r2SCAN+D3(BJ) gives a neutral H interstitial in AsCa2H (Cmcm, #63) (32-atom supercell, referenced to the pure elements) a formation energy E_f of 1.31 eV.